Simulation summary

Task: estimate the DD-RSH-CAM result for molybdenum-site gadolinium in 2H-MoSe2 (space group P63/mmc).
Answer: distance between Gd and its nearest neighbor Se in the 0 charge state 2.73 Å, off-center displacement of Gd (charge state 0) 0.00 Å, distance between Gd and its nearest neighbor Se in the -1 charge state 2.73 Å, off-center displacement of Gd (charge state -1) 0.02 Å, distance between Gd and its nearest neighbor Se in the -2 charge state 2.72 Å and off-center displacement of Gd (charge state -2) 0.03 Å